DFT results

We ran r²SCAN-L on the In<sub>Si</sub> defect in tetragonal TiNb<sub>2</sub>Si<sub>2</sub> (P4/mbm) (1 out of 12) and found that its density of states within about 0.4 eV of the Fermi level is 0.364 states/eV per atom. We ran r²SCAN-L on the Zr<sub>Ta</sub> defect in tetragonal ScTa<sub>2</sub>Al<sub>4</sub> (I4/mmm) (1 out of 8) and found that its density of states within about 0.4 eV of the Fermi level is 0.504 states/eV per atom. We ran r²SCAN+D3(BJ) on monoclinic AsP (P2<sub>1</sub>/m) and found that its volume is 22.9 Å³ per atom. We ran rMS-RPBEl on an orthorhombic Ge<sub>3</sub>Si(010) slab (Pmc2<sub>1</sub>) (H-passivated thin film, t = 13.7 Å) and found that its electron affinity is 3.39 eV. We ran r²SCAN+rVV10 on the Zr<sub>Zn</sub> defect in 2H-zinc sulfide (1 out of 18) and found that its substitution energy is 1.03 eV. We ran mTASK on an orthorhombic W<sub>2</sub>Mo(001) slab (Cmcm) (slab thickness = 11.1 Å) and found that its density of states within about 0.2 eV of the Fermi level is 0.498 states/eV per atom. When rhombohedral AgTlO<sub>2</sub> (R-3m) is calculated with SevenNet-0 (machine-learned potential), the formation energy is -0.52 eV per atom. When the S<sub>O</sub> defect (6-fold site) in orthorhombic CsNaTiO<sub>3</sub> (Cmcm) (1 out of 18) is calculated with TM (remark: doubtful: it includes the strain energy of another functional's geometry), the substitution energy is 3.61 eV. We ran PBEsol+DMFT on a (001) film of Co2PtNi2 (about 8 Å thick ({110} on the underlying tetragonal axes), with Mn for the outermost Co) and found that its largest lasting moment of a d shell in the paramagnet is 4.050 μB and its largest instantaneous moment of a d shell is 4.123 μB. We ran DFT (PBEsol) on hexagonal Zr<sub>5</sub>Pb<sub>3</sub>Se (P6<sub>3</sub>/mcm) and found that its density of states within about 0.4 eV of the Fermi level is 0.519 states/eV per atom. When a monoclinic Pb<sub>2</sub>Sn<sub>2</sub>HgS<sub>5</sub>(010) slab (Cm) (slab thickness = 6.2 Å) is calculated with hybrid DFT (HSE06), the ionization potential is 5.14 eV. We ran DFT (PBEsol) on orthorhombic CaRuGa<sub>2</sub> (Pnma) and found that its elastic Debye temperature is 295.4 K.